Calculated properties

r²SCAN gives K4NaU3O12 [No. 229] a μ_0M_s of 0.036 T and a spin polarisation at the Fermi level of -95 %.

r²SCAN gives Rb2CuFe(CN)6 [No. 139] a μ_0M_s of 0.043 T.